| formula | symmetry | case | theory | remark | result |
|---|---|---|---|---|---|
| amorphous Al2O3 network | - | reaction Al-O + HCl → Al-Cl + H-O of one molecule with one Al-O bond, one bond selected for low ETS, r = 1.77 Å, CN(attacked Al) = 4 O, CN(leaving O) = 3 Al, θ(Al–O–Al) = 91° and 138° relative to the bond | rev-vdW-DF2 on r2SCAN+rVV10 geometries | not checked against measurements; a learned potential made the glass; other bonds change too; the search is unsure in glasses with a metal | energy of the molecule beside the bond before it reacts (relative to the free gas and the empty glass) 0.61 eV |
| second TS in the aqueous Ga-Sb bond-breaking reaction between HF and the GaCl2(H2O)-SbH2 cluster model of GaSb | - | 3 further explicit waters, etchant at 1 mol/L, a path on which the metal first binds the new group; at this point: H transfer | ωB97M-V/SMD//B3LYP-D4 | - | Ga-Sb Wiberg bond order (bond to the leaving group) 0.86; intrinsic atomic orbital charge on the central Ga 0.78 e; intrinsic atomic orbital charge on the leaving Sb 0.54 e |
| hexagonal lanthana | P-3m1 | V(La)-In(La) pair, ground-state configuration along the migration path | HSE06 hybrid DFT | a rival form or path lies close; not checked against measurements | lowest principal value of the elastic dipole (positive if it expands the crystal) (charge -3, Fermi level at the valence band top) 2.9 eV; middle principal value of the elastic dipole (positive if it expands the crystal) (charge -3, Fermi level at the valence band top) 5.7 eV; highest principal value of the elastic dipole (positive if it expands the crystal) (charge -3, Fermi level at the valence band top) 6.0 eV |
| polar orthorhombic (Pca21) Hf0.5Zr0.5O2 with Ge on 6.25% of the cation sites | - | (001) film, -3% biaxial strain, one Hf15Zr15Ge2O64 SQS | r2SCAN meta-GGA | not checked against measurements | lattice constant a 5.143 Å; lattice constant b 4.878 Å; lattice constant c 5.174 Å |
| amorphous HfO2 with 6.7 OH per nm² | - | reaction O-H* + Hf(MeCp)2Me2 → O-Hf(MeCp)2Me* + CH4 (Hf(MeCp)2Me2 = dimethylbis(methylcyclopentadienyl)hafnium) at a full inhibitor layer of (dimethylamino)trimethylsilane (bound by SiMe3(NMe2) + H* → SiC3H9* + C2H7N; 2.5 per nm²), 1.19 nm² cell | HSE06-D3(BJ)//r2SCAN+rVV10 | not checked against measurements; a surface atom is drawn up, over an unknown barrier; one patch of a glass that a learned potential made | reaction energy (from the separated reactants to the adsorbed products) -1.11 eV; reaction energy (from the separated reactants to the separated products) -0.86 eV |
| OsCp2 adsorbed on α-cristobalite SiO2(101) with 4.9 single silanols per nm² | - | molecular adsorbate, areal density 0.61 nm⁻² | r2SCAN+rVV10 | this method missed its lab check | adsorption energy (negative if bound) -0.85 eV |
| ZrO2 in the monoclinic P21/c phase with cation-site fractions of 12.5% Gd and 6.25% Ge and a compensating O-site vacancy fraction of 3.12% | - | fully relaxed, single Zr26Gd4Ge2O62 SQS | HSE06 hybrid DFT | not checked against measurements; 4f levels left out | theoretical band gap (counting any defect levels) 5.08 eV |
| ZrO2:Be (Pca2₁, 3.12% cation-site substitution, 1.56% of O sites vacant for charge balance) | - | coherently strained (001) film, +2% biaxial, disorder represented by one Zr31BeO63 quasirandom cell, single ferroelectric domain, 1-axis long, 3-axis parallel to the fluorite-referenced polarization | r2SCAN meta-GGA | not checked against measurements | elastic constant C44 72 GPa; elastic constant C55 37 GPa; elastic constant C66 77 GPa |